DFT results

[HSE06] A-lanthanum oxide, Y substitutional on La neighboring an Y substitutional on La, charge -1, spin 1/2, about C1 symmetry (remark: the defect's images may have set the spin's place): net spin on all the La atoms = 0.47 electrons, net spin on all the O atoms = 0.48 electrons, net spin on all the Y atoms = 0.05 electrons